Formula; Symmetry; System; Method; Remark; Result
gaseous PtMe⁺; -; singlet, cation of: methylplatinum; ωB97X-D3(BJ); lacks the spin-orbit correction; Pt–C separation 1.996 angstrom
gaseous Mo(CO)(PF3); -; name: carbonyl(trifluorophosphine)molybdenum; ωB97M-V without VV10//ωB97X-D3(BJ); "not checked against measurements; a ground state's spin is unsure"; orientationally averaged static electronic polarizability 13.4 Å3
zinc-blende gallium(III) arsenide; -; substitutional Zn on the Ga site (Zn_{Ga}), charge -1; r2SCAN; "such values missed their lab check, which had only other elements; one k-point can split like atoms by about 0.3 eV"; Ga 2p binding-energy shift from the defect-free crystal in the initial-state approximation (average of 12 atoms 4.0 Å from the defect center) -0.29 eV
gas-phase reaction Hf(NMe2)3(OMe) → Hf(NMe2)2(OMe) + NMe2; -; -; ωB97M-V//PBE0-D3(BJ); not checked against measurements; "enthalpy of bond dissociation at 298 K 389.3 kJ/mol; ΔrG (298 K, 1 bar) 330 kJ/mol; ΔrG (500 K, 1 bar) 289 kJ/mol; ΔrG (700 K, 1 bar) 248 kJ/mol"
α-cristobalite SiO2(101) with 4.9 single silanols per nm²; -; "N atom (in a molecule with no bond to the surface; bonded to 2 C and Sn; accepting an H bond from O; one of 3 alike) of intact adsorbed Sn(NMe2)4, coverage 0.61 per nm²"; r²SCAN ΔSCF on r²SCAN+rVV10 geometries; not checked against measurements; "N 1s BE shift vs. N bonded to 2 C and Sn in Sn(NMe2)4(g) 1.18 eV; initial-state contribution to the N 1s core-level shift relative to N bonded to 2 C and Sn in gas-phase Sn(NMe2)4 1.92 eV; final-state (screening) part of the N 1s shift (relative to N bonded to 2 C and Sn in gaseous Sn(NMe2)4) -0.74 eV"
Ru(0001) with no preadsorbed species; -; band of the O-H stretch of OH bonded to three Ru (one mode per cell) at the reacting site after the step H2O → OH* + H* (H2O dissociates at a bond to H), 1.0 nm² cell; rev-vdW-DF2; "such values missed their lab check in r2SCAN+rVV10; the product may have lower forms"; wave number (harmonic) 3612 1/cm
gas-phase reaction Ru(CO)4(NCMe) → Ru(CO)4 + MeCN; -; NCMe: acetonitrile; a collision-limit estimate on r²SCAN-D4//PBE0-D3(BJ); not checked against measurements; "log₁₀ of the upper-bound high-pressure-limit rate coefficient in s⁻¹ at 200 °C 7.6; log₁₀ of the upper-bound high-pressure-limit rate coefficient in s⁻¹ at 300 °C 9.4; log₁₀ of the upper-bound high-pressure-limit rate coefficient in s⁻¹ at 400 °C 10.7"
a Si vacancy with added 2 H near the interface of SiO2 on Si(001) (model 3); -; 3.4 Å into the Si from interface 1; r2SCAN; "one site in one model; the same calculation in HSE06 missed its lab check"; trap energy ET − EV for the 0/-1 transition, referenced to the Si valence band 0.71 eV
zinc-blende AlP; F-43m; F on P's site, charge +2, F relaxed off the site, no free-carrier scattering, 1e20 defects/cm³; r²SCAN + T-matrix and Boltzmann transport; "this method missed its lab check on dopants that give free carriers; the defect's scattering is probably a little low"; "kL (T = 200 K) 56.6 W/(m K); kL (T = 400 K) 33.2 W/(m K); kL (T = 600 K) 24.5 W/(m K)"
bulk bcc Nb; -; stress-free; r²SCAN+rVV10; not checked against measurements; lattice constant a 3.295 Å
Ti-doped monoclinic Hf0.5Zr0.5O2 (P21/c) with 37.5% of cation sites substituted; -; stress-free, one quasi-random Ti12Hf10Zr10O64 cell; r²SCAN+rVV10; -; "average Bader charge of Ti 2.35 e; average Bader charge of Hf 2.72 e; average Bader charge of Zr 2.68 e; average Bader charge of O -1.28 e"
Gd-doped wurtzite AlN with Gd on 8.33% of cation sites; -; (0001) film at +2% biaxial strain, one quasi-random Al44Gd4N48 cell; r²SCAN+rVV10; this method missed its lab check; piezoelectric coupling coefficient kt^2 12.9 %
gallium(III) nitride (GaN); P6_3mc; IDB* configuration of the (10-10) inversion domain boundary, under 2% compressive biaxial strain in the plane, repeated every 31 Å; r2SCAN; "not checked against measurements; a shift away from the gap comes only from the repetition"; "calculated bandgap narrowing -0.010 eV; ΔE_VBM (E_VBM minus that of the perfect crystal) -0.005 eV; conduction band minimum relative to that of the pristine bulk 0.005 eV"
4H-silicon carbide; -; Fe interstitial defect (Fe_{i}), 4H polytype, charge 0, spin 1, about C3v symmetry, nucleus: Si with 4 C at 1.87 to 1.94 Å and 1 Fe at 2.33 Å, 2.33 Å from the atom with the most spin, mean of 3 alike; DD-PBE0 on HSE06 geometries; the isotropic part lacks core polarization; "Fermi-contact hyperfine coupling a for silicon-29 -0.22 MHz; A_dip(²⁹Si) (A∥ = A_iso + 2A_dip) -1.52 MHz"
two-atom system of uncharged P and Cu in free space; -; lowest electronic state found, the interaction energy over the bare nuclei's repulsion; scalar-relativistic r²SCAN; not checked against measurements; "screening function Φ(R = 1.1 Å) 0.00608; screening function Φ(R = 1.2 Å) 0.00408; screening function Φ(R = 1.3 Å) 0.00262; screening function Φ(R = 1.4 Å) 0.00154; screening function Φ(R = 1.5 Å) 0.000747; screening function Φ(R = 1.6 Å) 0.000167"
Si(OEt)4 adsorbed on fluorinated monoclinic HfO2(-111), with 18.3 F per nm²; -; coverage 0.76 per nm², intact; rev-vdW-DF2//r²SCAN+rVV10; "not checked against measurements; the surface is metastable, as it has a lower form; a bond of the surface opens"; adsorption energy, negative when adsorption is favourable -1.93 eV
gas-phase dissociative electron attachment e⁻ + ZnCl(hfac) → Zn(hfac)⁻ + Cl; -; hfac: hexafluoroacetylacetonato; r²SCAN-D4//ωB97X-D3(BJ); not checked against measurements; thermochemical onset at 0 K 2.15 eV
Al adatom on the Al-terminated C15 Al2Lu(111) surface; -; ideal cut, lowest-energy termination; r2SCAN; "not checked against measurements; uses lower magnetic states in which it wasn't relaxed"; effective formation energy at 300 °C relative to the stoichiometric bulk crystal 1.00 eV
brookite-phase TiO2 with 2 gallium substituted for titanium and 1 oxygen vacancy for every 8 formula units; -; lowest arrangement found, stress-free; r²SCAN+rVV10; "this method missed its lab check; these methods wrongly put other TiO2 phases below rutile; the brookite cell's phonons weren't tested"; energy difference ΔE relative to the rutile structure -12.3 meV per formula unit
two-atom system of uncharged Co and Br in free space; -; lowest electronic state found, positive if the Br end is positive; scalar-relativistic r²SCAN; -; "μ at 0.6 Å separation 2.58 D; μ at 0.7 Å separation 1.83 D; μ at 0.8 Å separation 0.15 D; μ at 0.9 Å separation -0.75 D; μ at 1 Å separation 0.31 D; μ at 1.1 Å separation -0.26 D"
InGaZnO4; P2/m; N on O's site next to a vacancy of O, with its cations ordered, on the O site with 2 Ga + 2 Zn neighbours at a mean 1.99 Å and the O site with 2 Ga + 2 Zn neighbours at a mean 2.03 Å, net spin 1 μB at charge 0 and 0 μB at charge -1; HISS; "one charge is never the lowest (negative U); such values missed their lab check"; "lattice relaxation energy in charge state 0, starting from the relaxed structure of charge state -1 1.32 eV; Huang–Rhys factor for lattice relaxation after the charge-state change -1 → 0, evaluated in charge state 0 57; ħω_eff, charge state q = 0, along the 0/-1 configuration coordinate 20 meV; lattice relaxation energy in charge state -1, starting from the relaxed structure of charge state 0 1.10 eV; Huang–Rhys factor for lattice relaxation after the charge-state change 0 → -1, evaluated in charge state -1 43; ħω_eff, charge state q = -1, along the 0/-1 configuration coordinate 21 meV"
Ge-substituted ZrO2 with the tetragonal P42/nmc structure and an Ge cation fraction of 6.25%; -; clamped to the polar phase's (111) plane at 0% biaxial strain, in its own lowest orientation, one quasi-random Zr30Ge2O64 cell; PBEsol; not checked against measurements; "minimum pseudocubic lattice parameter 5.053 angstrom; intermediate pseudocubic lattice constant 5.067 angstrom; longest pseudocubic lattice parameter 5.197 angstrom"
bare Cu(111); -; "reaction Ru(EtCp)2 → C14H17Ru* + H* (by C-H scission; Ru(EtCp)2 = bis(ethylcyclopentadienyl)ruthenium) at a full inhibitor layer of ethanol (bound by EtOH → C2H5O* + ½ H2; 4.7 per nm²), less one molecule per cell,, 1.48 nm² cell"; r²SCAN+rVV10; "an unconfirmed saddle; the inhibitors move aside, over an unknown barrier"; "d(C–H) of the reacting pair at the TS 1.70 angstrom; d(H–Cu) of the reacting pair at the TS 1.65 angstrom; d(C–Cu) of the reacting pair at the TS 2.00 angstrom"
gas-phase electron-impact dissociative ionization e + RuHF3 → RuHF2⁺ + F + 2e; -; -; PBE0-D3(BJ)//ωB97X-D3(BJ); "not checked against measurements; a ground state's spin is unsure"; thermochemical onset at 0 K 13.57 eV
aluminum (Al); Fm-3m; Lomer dislocation, Burgers vector 1/2⟨110⟩, line along ⟨110⟩, glide plane (001), core structure: spread on (001), dipole array with cores 42 Å apart; RPBE on PBEsol geometries; "not checked against measurements; the shear moduli aren't converged"; core energy above that of the lowest structure in PBEsol 0.028 eV/Å
rhodium metal (Rh); Fm-3m; slip by 1/6[11-2] on the (111) plane; RPBE on r²SCAN geometries; not checked against measurements; "unstable stacking fault energy γ_usf with relaxation only normal to the slip plane 436 mJ/m²; generalised stacking fault energy at complete slip, with relaxation restricted to the normal direction 194 mJ/m²"
gaseous CuF; -; -; PBE0-D3(BJ); -; "permanent electric dipole moment 4.99 D; highest occupied molecular orbital energy -7.45 eV; calculated HOMO-LUMO gap (E_LUMO − E_HOMO) 4.41 eV; zero-point energy (ZPE) 3.7 kJ/mol; standard molar entropy S°_m(298 K) 226 J/(mol K)"
amorphous In-Zn oxide (In:Zn = 2:1); -; "O atom (neighbours Zn at 1.96 Å (which has 4 O), In at 2.12 Å (4 O), In at 2.19 Å (6 O), In at 2.56 Å (6 O); 2.78 Å from the defect) at an O vacancy holding one H (charge +1; as H on metal; the missing O was bonded to 3 In; nearest metals In at 1.8 Å, In at 2.1 Å, In at 3.5 Å, In at 3.6 Å and In at 3.6 Å)"; r²SCAN ΔSCF; "not checked against measurements; a learned potential made the glass; includes a lasting rearrangement of the glass; without the cell's charged background, about 0.2 eV higher per unit of positive charge"; oxygen 1s core-level binding energy minus its mean value in the film without defects -0.05 eV
5-atom Rh cluster on the bare NiAl(110) surface; -; unreacted with the surface; r²SCAN+rVV10; this method missed its lab check; energy of the heaped or upright form less the flat-lying form 1.19 eV
W (110), bare; -; "reaction Mo(C6H6)2 → C12H11Mo* + H* (by C-H scission) at a full inhibitor layer of bis(dimethylamino)dimethylsilane (bound by SiMe2(NMe2)2 → SiC4H12N* + C2H6N*; 1.3 per nm²), 1.48 nm² cell"; r²SCAN+rVV10; the inhibitors move aside, over an unknown barrier; "net Bader charge of the reacting C atom at the TS -0.27 e; net Bader charge of the reacting H atom at the TS -0.10 e"
amorphous In-Ga-Zn oxide (In:Ga:Zn = 1:4:1); -; "In atom (neighbours O at 2.00, 2.06, 2.07, 2.19 and 2.64 Å; nearest metal Ga at 3.27 Å; 4.62 Å from the defect) at an O vacancy holding two H (charge +1; as H2; the missing O was bonded to 1 In and 2 Ga; nearest metals Ga at 2.1 Å, In at 2.5 Å, Ga at 2.6 Å, Ga at 2.9 Å and Ga at 3.4 Å)"; r2SCAN; "not checked against measurements; a learned potential made the glass; this method's Ga and In couplings were 30 to 70% too small in two measured radicals; the isotropic part lacks core polarization; this form is never the stable one in HSE06"; "isotropic hyperfine interaction with the indium-115 nucleus 99.0 MHz; A_min(¹¹⁵In) (hyperfine principal value of smallest magnitude) 97.0 MHz; principal ¹¹⁵In hyperfine coupling constant of intermediate magnitude 97.0 MHz; principal value of A(¹¹⁵In) with the largest magnitude 102 MHz"
amorphous In-Ga-Zn-O (In:Ga:Zn = 2:1:1); -; "In atom (bonded to 5 O; 3.88 Å from the defect) (the higher in coupling of 2 such) at an O vacancy holding one H (charge +1; as H on metal; the missing O was bonded to 1 In, 1 Ga and 2 Zn; nearest metals In at 1.9 Å, Zn at 2.0 Å, Zn at 2.1 Å, Ga at 2.2 Å and Ga at 3.6 Å)"; LAK on r²SCAN geometries; "such values missed their lab check, which had only other elements; a learned potential made the glass; the sign means little, as η is near 1"; quadrupole coupling constant C_Q of ¹¹⁵In 248 MHz